zinc-blende InP in F-43m (+2.4% shear strain between [110] and [001]) was studied in PBEsol, where its average distance from each atom to its closest neighbor equals 2.533 Å, its minimum first-shell coordination distance d_min of In equals 2.533 Å and its longest In bond length in the first coordination shell equals 2.551 Å. Within PBEsol, GePt2Si in Pmn2_1 (+2.4% shear strain between [001] and [100]) is found to have an average distance from each atom to its closest neighbor of 2.461 Å, a minimum first-shell coordination distance d_min of Pt of 2.424 Å and a longest Pt bond length in the first coordination shell of 3.054 Å. FeCl2 in R-3m (+1.5% biaxial strain in the (0001) plane, other dimensions held) was studied in rev-vdW-DF2, where its average distance from each atom to its closest neighbor equals 2.462 Å, its minimum first-shell coordination distance d_min of Fe equals 2.462 Å and its longest Fe bond length in the first coordination shell equals 2.462 Å. CoIr2 in P-3m1 (+3% biaxial strain in the (0001) plane, other dimensions held) was studied in PBEsol, where its average distance from each atom to its closest neighbor equals 2.593 Å, its minimum first-shell coordination distance d_min of Co equals 2.593 Å and its longest Co bond length in the first coordination shell equals 2.743 Å. cubic S2Ti (+2.25% biaxial strain in the (001) plane, other dimensions held) was studied in PBE, where its average distance from each atom to its closest neighbor equals 2.439 Å, its minimum first-shell coordination distance d_min of Ti equals 2.439 Å and its longest Ti bond length in the first coordination shell equals 2.452 Å. VSeTe in P-6m2 (on the lattice of MoSeTe) was studied in rev-vdW-DF2, where its average distance from each atom to its closest neighbor equals 2.602 Å and its average V-site bond length (6 nearest neighbors) equals 2.602 Å. Within PBEsol, LaOF in R-3m (on the lattice of YOF) is found to have an average distance from each atom to its closest neighbor of 2.299 Å and an average La-site bond length (8 nearest neighbors) of 2.330 Å. Within LDA, 24R-SiC in R3m (+2.4% shear strain between [0001] and [1-100]) is found to have an average distance from each atom to its closest neighbor of 1.873 Å, a minimum first-shell coordination distance d_min of Si of 1.871 Å and a longest Si bond length in the first coordination shell of 1.888 Å.